Calculated properties

Compound  Space group  Method  Result  expt.
TiRe5N3  P63mc  r2SCAN  theoretical density 16.59 g/cc; signed distance to the hull of all other phases (positive above) 34 meV per atom; E_coh per atom 6.79 eV/atom; N(E_F) 0.25 per eV per atom  -
KSr2NClF  P3m1  r2SCAN  theoretical density 3.60 g/cc; E_coh per atom 3.99 eV/atom  -
Er3PdCu  R3  r2SCAN  theoretical density 9.67 g/cc; signed distance to the hull of all other phases (positive above) 39 meV per atom; N(E_F) 1.06 per eV per atom  -
TlHo2(AsO4)3  C2/c  r²SCAN+rVV10  theoretical density 7.68 g/cc; signed distance to the hull of all other phases (positive above) 1 meV per atom  -
AgBi2Te4  C2/m  r²SCAN+rVV10  theoretical density 7.77 g/cc; signed distance to the hull of all other phases (positive above) 47 meV per atom; N(E_F) 0.43 per eV per atom  -
FeGa2S4  I-4  r2SCAN  theoretical density 3.62 g/cc; signed distance to the hull of all other phases (positive above) 9 meV per atom; E_coh per atom 3.91 eV/atom  -
Zr35N36  P-6m2  r2SCAN  theoretical density 7.08 g/cc; signed distance to the hull of all other phases (positive above) 14 meV per atom; E_coh per atom 7.16 eV/atom; N(E_F) 0.23 per eV per atom  -
Y4Sb3Te  Pmmm  r²SCAN+rVV10  theoretical density 5.99 g/cc; signed distance to the hull of all other phases (positive above) 2 meV per atom; E_coh per atom 5.02 eV/atom; N(E_F) 0.25 per eV per atom  -
BaPbIn2Ge8N14  P3  r2SCAN  theoretical density 6.70 g/cc; signed distance to the hull of all other phases (positive above) 40 meV per atom; E_coh per atom 4.34 eV/atom  -
Ag3SbTe4  C2/m  r²SCAN+rVV10  theoretical density 7.58 g/cc; signed distance to the hull of all other phases (positive above) 22 meV per atom; E_coh per atom 2.86 eV/atom; N(E_F) 0.40 per eV per atom  -
Li15CuAl16O32  P3m1  HSE06  theoretical density 3.51 g/cc; signed distance to the hull of all other phases (positive above) 30 meV per atom  -
Hf2ZrTi2Os5Ir5Al5  C2  r2SCAN  theoretical density 14.44 g/cc; signed distance to the hull of all other phases (positive above) 16 meV per atom; E_coh per atom 7.00 eV/atom  -
MgTi3N4  Pm-3m  r2SCAN  theoretical density 4.90 g/cc; signed distance to the hull of all other phases (positive above) 7 meV per atom; E_coh per atom 6.13 eV/atom; N(E_F) 0.24 per eV per atom  -
NbW2O8  P212121  r²SCAN+U  theoretical density 6.41 g/cc; signed distance to the hull of all other phases (positive above) 26 meV per atom  -
YAsO  P4/nmm  r2SCAN  theoretical density 5.42 g/cc; E_coh per atom 5.78 eV/atom; N(E_F) 0.105 per eV per atom  -
ThVN3  Pm-3m  r2SCAN  theoretical density 9.48 g/cc; signed distance to the hull of all other phases (positive above) 107 meV per atom; E_coh per atom 6.38 eV/atom; N(E_F) 0.16 per eV per atom  -
TiAsS2  P-3m1  r2SCAN  theoretical density 3.58 g/cc; signed distance to the hull of all other phases (positive above) 3 meV per atom; E_coh per atom 4.49 eV/atom; N(E_F) 0.10 per eV per atom  -
LaYO2(CN2)  P21/c  r²SCAN+rVV10  theoretical density 5.21 g/cc; signed distance to the hull of all other phases (positive above) 30 meV per atom; E_coh per atom 6.87 eV/atom  -
Zr3Co  Pnma  r2SCAN  theoretical density 6.86 g/cc; signed distance to the hull of all other phases (positive above) 44 meV per atom; E_coh per atom 5.55 eV/atom; N(E_F) 1.20 per eV per atom  Zr3Co (PuBr3 (BRe3) type, Cmcm): density 7.07 g/cm³
Tl2Mg10Cd4InAlSe16  Pm  r2SCAN  theoretical density 4.46 g/cc; E_coh per atom 3.23 eV/atom  -
CuInMo2O8  P-1  r2SCAN  theoretical density 4.08 g/cc; signed distance to the hull of all other phases (positive above) 41 meV per atom; E_coh per atom 5.16 eV/atom  -
KY2CuSe4  Cmcm  r²SCAN+rVV10  theoretical density 4.91 g/cc; signed distance to the hull of all other phases (positive above) -16 meV per atom; E_coh per atom 4.84 eV/atom  -
Mn5RhIr4Pd  P4/nmm  r2SCAN  theoretical density 13.77 g/cc; signed distance to the hull of all other phases (positive above) 22 meV per atom; E_coh per atom 5.35 eV/atom; N(E_F) 0.57 per eV per atom  -
GdHf6TaO16  P1  r2SCAN  theoretical density 9.80 g/cc; signed distance to the hull of all other phases (positive above) 36 meV per atom; E_coh per atom 7.68 eV/atom  -